| compound | space group | theory | remark | mixing enthalpy with respect to I4/mmm TiH₂ and I4/mmm HfH₂ [meV atom⁻¹] |
|---|---|---|---|---|
| Hf3TiH8 | I4/mmm | TPSS | doubtful: it includes the strain energy of another functional's geometry | 1.902 |